Calculated properties

- an extra Li atom in amorphous W50Si20N30, relaxed from the largest voids, mean over sites: RPBE on r2SCAN geometries (remark: the same calculation in r2SCAN missed its lab check; a learned potential made the glass; single hops understate the barrier to diffusion) barrier of the easiest single hop 1.55 eV, solution energy at the easiest hop's saddle (against bulk Li) 1.13 eV
- amorphous indium gallium zinc oxide with an atomic ratio of In:Ga:Zn = 1:1:4, In atom (bonded to 6 O; 3.77 Å from the defect) at an O vacancy holding one H (charge -1; as H on metal; the missing O was bonded to 1 In and 3 Zn; nearest metals Zn at 1.7 Å, Zn at 1.9 Å, Zn at 2.0 Å, In at 2.4 Å and Zn at 3.6 Å): LAK on r2SCAN geometries (remark: such values missed their lab check, which had only other elements; a learned potential made the glass; it may ionize in a larger cell; metals trap two of the electrons, and in HSE06 such forms are almost never as stable as charge +1; includes a lasting rearrangement of the glass) quadrupole coupling C_Q of ¹¹⁵In 245 MHz
- transition state no. 3 in the aqueous reaction of the fluorine anion F⁻ that cleaves the Si-N bond of SiF3-NHCH3, a SiCN cluster model, 3 further explicit waters, etchant at 1 mol/L, associative path; at this point: 3 H transfers: B3LYP-D4/C-PCM Si-N distance (bond to the leaving group) 1.851 Å, magnitude of the imaginary frequency 826 cm-1
- HfSiO4 in I41/amd, P on Si's site next to Ti on Hf's site, charge +1: DFT (r2SCAN) Bader charge of Hf (one atom 4.6 Å from the defect's centre) 2.74 e, Bader charge of O (mean over 2 atoms 4.6 Å from the defect's centre) -1.48 e
- Ta(CH3)(NH)Cl(ads) → Ta(CH3)(NH)(ads) + Cl(ads) on ε-TaN(10-11) (N termination): optB88-vdW//rev-vdW-DF2 (remark: the same calculation in rev-vdW-DF2 missed its lab check; an earlier saddle may be higher) activation barrier from the adsorbed reactant 0.89 eV
- IrAl intermetallic in Pm-3m, Al-site Y: DFT (r2SCAN) Bader charge of Y 1.59 e, magnetic moment of Y 0 μB, relaxation volume 13.0 Å³, shortest Y-Ir distance 2.71 Å, shortest Y-Al distance 3.03 Å
- amorphous indium gallium zinc oxide with an atomic ratio of In:Ga:Zn = 2:3:1, O atom (bonded to 1 In and 2 Ga; to 2 In and 2 Ga without the defect; 3.48 Å from the defect) at interstitial H (charge +1; as a hydroxyl; nearest metals Ga at 2.5 Å, In at 2.6 Å, Ga at 2.7 Å, In at 2.9 Å and Ga at 2.9 Å): DFT (r2SCAN) (remark: not checked against measurements; a learned potential made the glass; without the cell's charged background, about 0.2 eV higher per unit of positive charge; with the core hole its sign may differ) initial-state O 1s binding-energy shift (relative to its element's mean in the defect-free film) 0.78 eV, initial-state O 1s binding-energy shift (relative to the same atom without the defect) 0.01 eV
- free-standing slab model of the (011) surface of polar orthorhombic Pmn2_1 HfO2 containing 5 cation layers, indexed on a 3.4 × 5.1 × 3.8 Å cell, with 2 × (O replaced by 2 F) on each face per 43 Å² cell, faces named by its polarization as cut: PBEsol on r2SCAN+rVV10 geometries (remark: not checked against measurements; the film left that phase as it relaxed, and what it became depends on the search) excess energy per surface area (mean of both faces, relative to the crystal and free HF and H2O at 0 K) -0.366 J/m², energy relative to the bulk monoclinic (P21/c) phase and free HF and H2O at 0 K 16.0 meV per cation, vacuum level at the polarization's positive face minus that at its negative face 0.00 eV
- aqueous conversion of [Sc(SO4)(OH)(H2O)5] (pentagonal bipyramidal, singlet, ligand bound by 1 sulfuryl O) to [Sc(SO4)(OH)(H2O)4] (octahedral, singlet, ligand bound by 1 sulfuryl O), balanced by liquid water; ligand, in any protonation state: sulfate: ωB97M-V/SMD//B3LYP-D4 with 12 explicit outer waters and a learned potential's vibrations (remark: not checked against measurements; unsure by about 10 kJ/mol) standard Gibbs energy change at 25 °C 11.0 kJ/mol
- amorphous indium gallium zinc oxide with an atomic ratio of In:Ga:Zn = 2:1:2, Zn atom (bonded to 4 O at 1.94 to 2.08 Å), defect-free, quenched sample 7: LAK on r2SCAN geometries (remark: such values missed their lab check; a learned potential made the glass) quadrupole coupling C_Q of ⁶⁷Zn -25.8 MHz
- boron nitride in F-43m, B-site Si next to a N monovacancy, charge +1, spin 1/2, about Cs symmetry, nucleus: N with 4 B at 1.55 to 1.57 Å, 1.55 Å from the atom with the most spin, mean of 2 alike: r2SCAN on HSE06 geometries quadrupole coupling eQVzz/h of ¹⁴N 0.41 MHz, net spin on the atom (in its Voronoi cell) 0.021 electrons
- unsupported 12-cation-layer slab model of the (10-10) surface of α-Al2O3 (corundum, R-3c), indexed on a 4.8 × 4.8 × 13.0 Å cell, with 2 × (O replaced by 2 Cl) on each face per 62 Å² cell: r2SCAN+rVV10 (remark: not checked against measurements) change from the bulk in the spacing between cation layers 1 and 2 (counted from the surface, mean of both faces) 9.3 %, change from the bulk in the spacing between cation layers 2 and 3 (counted from the surface, mean of both faces) 1.1 %, change from the bulk in the spacing between cation layers 3 and 4 (counted from the surface, mean of both faces) -0.6 %, change from the bulk in the spacing between cation layers 4 and 5 (counted from the surface, mean of both faces) 0.8 %, change from the bulk in the spacing between cation layers 5 and 6 (counted from the surface, mean of both faces) -0.6 %, change from the bulk in the spacing between cation layers 6 and 7 (counted from the surface, mean of both faces) 0.5 %
- amorphous In-Zn-O with In:Zn = 1:5, Zn atom (bonded to 4 O at 1.94 to 2.05 Å), defect-free, quenched sample 4: LAK on r2SCAN geometries (remark: such values missed their lab check; a learned potential made the glass) quadrupole coupling C_Q of ⁶⁷Zn 15.6 MHz
- otherwise clean Si(001)-(2×1) surface, reaction Ge2H5* → GeH2* + GeH3* (decomposition of an adsorbed fragment; the group's GeH3 moves to a surface Si atom that is bonded to its site, and its Ge atom bonds to a surface Si atom that is bonded to its site) at neighbouring atoms of two dimers in one row (Si-Ge2H5 and Si-H), 2.36 nm² cell: HSE06-D3(BJ)//r2SCAN+rVV10 (remark: r2SCAN+rVV10 missed its lab check on barriers; a state with two lone dangling bonds may have a lower, spin-polarized form; other bonds change too; the reference surface relaxed to a lower form) activation barrier 0.72 eV
- amorphous Ga-Zn-O with Ga:Zn = 1:2, O atom (bonded to 2 Ga and 1 Zn; 2.86 Å from the defect) at an O vacancy holding one H (charge -1; as H on metal; the missing O was bonded to 1 Ga and 2 Zn; nearest metals Zn at 1.3 Å, Zn at 2.0 Å, Ga at 2.7 Å, Ga at 3.2 Å and Ga at 3.4 Å): LAK on r2SCAN geometries (remark: such values missed their lab check; a learned potential made the glass; metals trap two of the electrons, and in HSE06 such forms are almost never as stable as charge +1) quadrupole coupling C_Q of ¹⁷O 5.40 MHz
- the reaction HI* + F* → HF* + I* on Mo(110) precovered with 10.7 F per nm², 1.12 nm² cell: r2SCAN+rVV10//rev-vdW-DF2 (remark: not checked against measurements; an adsorbed state may be short-lived; the layer rearranges into a higher form than its reference, and a lower one may exist; the layer has a lower arrangement that the search missed) reaction energy (each species adsorbed separately) -1.11 eV